formula & space group & system & theory & result \\
\hline
GeSi$_{3}$(100) surface & C2, #5 & 10.1 Å slab, dangling bonds saturated with H & DFT-r2SCAN & CBM depth below vacuum 3.8 eV \\
MgGeSn2O6 & R3 & - & DFT-HSE06 & theoretical energy band gap 3.0 eV \\
Nb$_{2}$W$_{2}$Mo(100) surface & C2/m, #12 & slab thickness = 19.7 Å & DFT-PBE & surface energy 3.3 J/m² \\
Mg$_{3}$Ag$_{2}$Te$_{4}$ & P$\bar{4}$3m, #215 & Se on the Te site (Se$_\text{Te}$), sublattice concentration 1/16 & PBE+D3 & theoretical largest eigenvalue gap in the neighborhood of the Fermi level 1.078 eV; theoretical electronic gap between occupied and empty levels 1.078 eV \\
HfCoGa(10$\bar{1}$0) surface & P$\bar{6}$2m, #189 & slab thickness = 6.0 Å & DFT-PBEsol & average DOS within approximately ±0.2 eV of the Fermi level 1.058 states/eV per atom \\
Ca$_{2}$TiRuO$_{6}$ & P4/mmm, #123 & - & DFT (LDA) & C33 442.6 GPa; C44 66.78 GPa \\
Pb$_{2}$ZrHfO$_{6}$ & P4mm, #99 & - & DFT-PBE & CBM effective mass 0.33 mₑ \\
Pb$_{3}$Sn$_{2}$Se$_{2}$S$_{3}$ & C2/m, #12 & - & DFT-r2SCAN & alloy formation enthalpy from the C2/m parent compounds Pb$_{3}$Sn$_{2}$S$_{5}$ and Pb$_{3}$Sn$_{2}$Se$_{5}$ 5.822 meV per atom \\